First-principles data

An O atom (neighbours Ga at 1.85 Å (which has 4 O), In at 2.11 Å (5 O), In at 2.13 Å (5 O); 2.42 Å from the defect) at an O vacancy (charge +2; the missing O was bonded to 1 In, 1 Ga and 2 Zn; nearest metals Ga at 2.2 Å, In at 2.4 Å, Zn at 2.7 Å, Zn at 2.9 Å and Ga at 3.3 Å) in a-InGaZnO4 (cooling rate 270 K/ps) was studied in r2SCAN (remark: not checked against measurements; a learned potential made the glass; without the cell's charged background, about 0.2 eV higher per unit of positive charge; with the core hole its sign may differ), where its initial-state O 1s core-level binding energy shift relative to the O average in the defect-free film equals 0.61 eV and its initial-state ΔBE(O 1s) vs. the same atom without the defect equals 0.87 eV.
An O atom (bonded to 4 Zn; 3.91 Å from the defect) at an O vacancy (charge +2; the missing O was bonded to 4 Zn; nearest metals Zn at 2.0 Å, Zn at 2.1 Å, Zn at 2.2 Å, Zn at 2.8 Å and Zn at 3.3 Å) in non-crystalline In–Ga–Zn oxide with [In]:[Ga]:[Zn] = 1:1:4 was studied in r2SCAN (remark: not checked against measurements; a learned potential made the glass; without the cell's charged background, about 0.2 eV higher per unit of positive charge; with the core hole its sign may differ), where its initial-state O 1s core-level binding energy shift relative to the O average in the defect-free film equals -0.36 eV and its initial-state ΔBE(O 1s) vs. the same atom without the defect equals 0.23 eV.
An O atom (bonded to 3 In and 1 Ga; 3.41 Å from the defect) at interstitial H (charge -1; as a hydroxyl; nearest metals In at 2.7 Å, In at 2.7 Å, Ga at 2.9 Å, In at 3.0 Å and In at 3.0 Å) in amorphous ternary oxide containing indium and gallium in a mole ratio of 1 to 1 was studied in r2SCAN (remark: not checked against measurements; a learned potential made the glass; metals trap two of the electrons, and in HSE06 such forms are almost never as stable as charge +1; without the cell's charged background, about 0.2 eV higher per unit of positive charge; with the core hole its sign may differ), where its initial-state O 1s core-level binding energy shift relative to the O average in the defect-free film equals 0.61 eV and its initial-state ΔBE(O 1s) vs. the same atom without the defect equals -0.03 eV.
An O atom (bonded to 4 In; to 3 In without the defect; 3.41 Å from the defect) at interstitial H (charge +1; as a hydroxyl; nearest metals In at 2.6 Å, In at 2.8 Å, In at 2.9 Å, In at 3.2 Å and In at 3.3 Å) in non-crystalline In2O3 was studied in r2SCAN (remark: not checked against measurements; a learned potential made the glass; without the cell's charged background, about 0.2 eV higher per unit of positive charge; with the core hole its sign may differ), where its initial-state O 1s core-level binding energy shift relative to the O average in the defect-free film equals 0.30 eV and its initial-state ΔBE(O 1s) vs. the same atom without the defect equals 0.19 eV.
An O atom (bonded to 2 In and 2 Zn; 2.27 Å from the defect) at interstitial H (charge +1; as a hydroxyl; nearest metals In at 2.4 Å, In at 2.5 Å, In at 2.6 Å, Ga at 3.1 Å and In at 3.1 Å) in non-crystalline In–Ga–Zn oxide with [In]:[Ga]:[Zn] = 3:1:1 was studied in r2SCAN (remark: not checked against measurements; a learned potential made the glass; without the cell's charged background, about 0.2 eV higher per unit of positive charge; with the core hole its sign may differ), where its initial-state O 1s core-level binding energy shift relative to the O average in the defect-free film equals -0.14 eV and its initial-state ΔBE(O 1s) vs. the same atom without the defect equals 0.12 eV.
An O atom (bonded to 4 In; 3.58 Å from the defect) at interstitial H (charge -1; as a hydroxyl; nearest metals In at 2.6 Å, In at 2.6 Å, In at 2.6 Å, In at 2.7 Å and In at 3.4 Å) in non-crystalline In–Ga–Zn oxide with [In]:[Ga]:[Zn] = 10:1:1 was studied in r2SCAN (remark: not checked against measurements; a learned potential made the glass; it may ionize in a larger cell; metals trap two of the electrons, and in HSE06 such forms are almost never as stable as charge +1; without the cell's charged background, about 0.2 eV higher per unit of positive charge; with the core hole its sign may differ), where its initial-state O 1s core-level binding energy shift relative to the O average in the defect-free film equals 0.93 eV and its initial-state ΔBE(O 1s) vs. the same atom without the defect equals -0.29 eV.
Within r2SCAN, an O atom (bonded to 3 In and 1 Ga; to 2 In and 1 Ga without the defect; 3.60 Å from the defect) at an O vacancy holding one H (charge -1; as H on metal; the missing O was bonded to 4 In; nearest metals Ga at 1.6 Å, In at 2.2 Å, In at 2.3 Å, In at 2.6 Å and In at 3.7 Å) in amorphous ternary oxide containing indium and gallium in a mole ratio of 3 to 1 (remark: not checked against measurements; a learned potential made the glass; it may ionize in a larger cell; metals trap two of the electrons, and in HSE06 such forms are almost never as stable as charge +1; without the cell's charged background, about 0.2 eV higher per unit of positive charge; with the core hole its sign may differ) is found to have an initial-state O 1s core-level binding energy shift relative to the O average in the defect-free film of 0.67 eV and an initial-state ΔBE(O 1s) vs. the same atom without the defect of 0.18 eV.
An O atom (neighbours Ga at 1.79 Å (which has 4 O), In at 2.08 Å (5 O), In at 2.17 Å (6 O); 2.7 Å from the defect) at an O vacancy holding one H (charge +1; as H on metal; the missing O was bonded to 2 In and 1 Ga; nearest metals In at 2.0 Å, In at 2.2 Å, Ga at 2.9 Å, In at 3.3 Å and In at 3.9 Å) in non-crystalline In–Ga–Zn oxide with [In]:[Ga]:[Zn] = 4:1:1 was studied in r2SCAN (remark: not checked against measurements; a learned potential made the glass; includes a lasting rearrangement of the glass; without the cell's charged background, about 0.2 eV higher per unit of positive charge; with the core hole its sign may differ), where its initial-state O 1s core-level binding energy shift relative to the O average in the defect-free film equals 0.20 eV and its initial-state ΔBE(O 1s) vs. the same atom without the defect equals 0.48 eV.
An O atom (bonded to 1 In and 3 Zn; 3.29 Å from the defect) at an O vacancy holding one H (charge -1; as H on metal; the missing O was bonded to 1 In, 1 Ga and 2 Zn; nearest metals Zn at 2.1 Å, In at 2.3 Å, Zn at 2.3 Å, Ga at 2.5 Å and Ga at 3.4 Å) in non-crystalline In–Ga–Zn oxide with [In]:[Ga]:[Zn] = 1:1:2 was studied in r2SCAN (remark: not checked against measurements; a learned potential made the glass; metals trap two of the electrons, and in HSE06 such forms are almost never as stable as charge +1; includes a lasting rearrangement of the glass; without the cell's charged background, about 0.2 eV higher per unit of positive charge; with the core hole its sign may differ), where its initial-state O 1s core-level binding energy shift relative to the O average in the defect-free film equals 0.28 eV and its initial-state ΔBE(O 1s) vs. the same atom without the defect equals 0.13 eV.
An O atom (bonded to 2 Ga; 2.92 Å from the defect) at an O vacancy holding one H (charge +1; as H on metal; the missing O was bonded to 3 Ga; nearest metals Ga at 1.9 Å, Ga at 2.2 Å, Ga at 2.3 Å, Ga at 3.3 Å and Ga at 3.7 Å) in non-crystalline Ga2O3 was studied in r2SCAN (remark: not checked against measurements; a learned potential made the glass; without the cell's charged background, about 0.2 eV higher per unit of positive charge; with the core hole its sign may differ), where its initial-state O 1s core-level binding energy shift relative to the O average in the defect-free film equals -0.40 eV and its initial-state ΔBE(O 1s) vs. the same atom without the defect equals 0.13 eV.
An O atom (bonded to 2 Ga and 1 Zn; 2.69 Å from the defect) at an O vacancy (charge +2; the missing O was bonded to 2 Ga and 2 Zn; nearest metals Ga at 2.5 Å, Zn at 2.6 Å, Zn at 3.0 Å, Ga at 3.1 Å and Zn at 3.1 Å) in amorphous ternary oxide containing gallium and zinc in a mole ratio of 1 to 1 was studied in r2SCAN (remark: not checked against measurements; a learned potential made the glass; without the cell's charged background, about 0.2 eV higher per unit of positive charge; with the core hole its sign may differ), where its initial-state O 1s core-level binding energy shift relative to the O average in the defect-free film equals 0.26 eV and its initial-state ΔBE(O 1s) vs. the same atom without the defect equals 0.32 eV.
Within r2SCAN, an O atom (neighbours Ga at 1.85 Å (which has 4 O), Zn at 1.97 Å (4 O), In at 2.11 Å (5 O), Zn at 2.46 Å (3 O); 3.19 Å from the defect) at an O vacancy (charge 0; the missing O was bonded to 2 In and 2 Zn; nearest metals Zn at 1.7 Å, Zn at 1.8 Å, In at 2.4 Å, In at 2.7 Å and Zn at 2.7 Å) in non-crystalline In–Ga–Zn oxide with [In]:[Ga]:[Zn] = 5:1:3 (remark: not checked against measurements; a learned potential made the glass; with the core hole its sign may differ) is found to have an initial-state O 1s core-level binding energy shift relative to the O average in the defect-free film of 0.41 eV and an initial-state ΔBE(O 1s) vs. the same atom without the defect of -0.24 eV.